Calculated properties

r2SCAN gives Ti8Rh3Pd in P4/mmm a resistivity times mean free path along worst axis of 33.5 ×10⁻¹⁶ Ω m².
r2SCAN gives monoclinic Y3Zn4In2 in C2/m, No. 12 a resistivity times mean free path along worst axis of 22.3 ×10⁻¹⁶ Ω m² and a spin polarisation of current of -3 %.
r2SCAN predicts that monoclinic Ba6Pd3Ag in P2_1/m, No. 11 has a resistivity times mean free path along worst axis of 77.0 ×10⁻¹⁶ Ω m².
r2SCAN gives rhombohedral Mg16IrAl12 in R3m, No. 160 a resistivity times mean free path along worst axis of 25.5 ×10⁻¹⁶ Ω m².
r2SCAN predicts that orthorhombic ErPtGe in Pnma, No. 62 has a resistivity times mean free path along worst axis of 26.5 ×10⁻¹⁶ Ω m².
r2SCAN predicts that orthorhombic Ca6AuGa5 in Cmmm, No. 65 has a resistivity times mean free path along worst axis of 16.7 ×10⁻¹⁶ Ω m².
r2SCAN predicts that orthorhombic Hf2RhIr in Cmcm, No. 63 has a resistivity times mean free path along worst axis of 68.5 ×10⁻¹⁶ Ω m².
r2SCAN+U gives triclinic Ag3CrBr2F6 in P-1, No. 2 a resistivity times mean free path along worst axis of 165 ×10⁻¹⁶ Ω m².
r2SCAN+rVV10 predicts that TaS2 in C2/m has a resistivity times mean free path along worst axis of 132 ×10⁻¹⁶ Ω m².
r2SCAN gives tetragonal CaMnCoGe2 in I-4m2, No. 119 a resistivity times mean free path along worst axis of 25.5 ×10⁻¹⁶ Ω m² and a spin polarisation of current of 44 %.
r2SCAN gives Ti6Fe5Cu in Immm a resistivity times mean free path along worst axis of 14.0 ×10⁻¹⁶ Ω m² and a spin polarisation of current of 58 %.
r2SCAN predicts that hexagonal ScMnP in P-62m, No. 189 has a resistivity times mean free path along worst axis of 69.6 ×10⁻¹⁶ Ω m² and a spin polarisation of current of -3 %.
r2SCAN gives NbV2W3Mo6 in Cmmm a resistivity times mean free path along worst axis of 11.4 ×10⁻¹⁶ Ω m².
r2SCAN predicts that orthorhombic HfIr in Cmcm, No. 63 has a resistivity times mean free path along worst axis of 70.9 ×10⁻¹⁶ Ω m².
r2SCAN gives Co2Ni3Pt4 in C2/m a resistivity times mean free path along worst axis of 15.3 ×10⁻¹⁶ Ω m² and a spin polarisation of current of 50 %.
r2SCAN predicts that Y2AuIn in Amm2 has a resistivity times mean free path along worst axis of 46.4 ×10⁻¹⁶ Ω m².